Computed values

At the r²SCAN+rVV10 level, triclinic Bi₂ZnF₁₂ (space group P-1) shows a high-frequency edge of the phonon DOS of 616 cm-1, a frequency of the highest longitudinal optical (LO) mode at the Γ point of 616 cm-1, a ⟨ωph⟩ of 268 cm-1, a θD (from mean phonon frequency) of 515 K, a largest gap in the vibrational density of states (VDOS) of 101 cm-1 and a vibrational zero-point energy of 49.9 meV/atom.

At the r²SCAN level, orthorhombic La₂OS₂ (space group Cmc2₁) shows a high-frequency edge of the phonon DOS of 460 cm-1, a frequency of the highest longitudinal optical (LO) mode at the Γ point of 450 cm-1, a ⟨ωph⟩ of 197 cm-1, a θD (from mean phonon frequency) of 378 K, a largest gap in the vibrational density of states (VDOS) of 0 cm-1 and a vibrational zero-point energy of 36.6 meV/atom.

According to r²SCAN, orthorhombic Sc₃BO₆ (space group Cmc2₁) has a high-frequency edge of the phonon DOS of 982 cm-1, a frequency of the highest longitudinal optical (LO) mode at the Γ point of 982 cm-1, a ⟨ωph⟩ of 452 cm-1, a θD (from mean phonon frequency) of 867 K, a largest gap in the vibrational density of states (VDOS) of 49 cm-1 and a vibrational zero-point energy of 84.1 meV/atom.

According to r²SCAN, cubic CrAsSe (space group P2₁3) has a high-frequency edge of the phonon DOS of 273 cm-1, a ⟨ωph⟩ of 189 cm-1, a θD (from mean phonon frequency) of 363 K, a largest gap in the vibrational density of states (VDOS) of 45 cm-1, a vibrational zero-point energy of 35.1 meV/atom and a specific heat capacity at constant volume cV (T = 298 K) of 0.337 J g⁻¹ K⁻¹.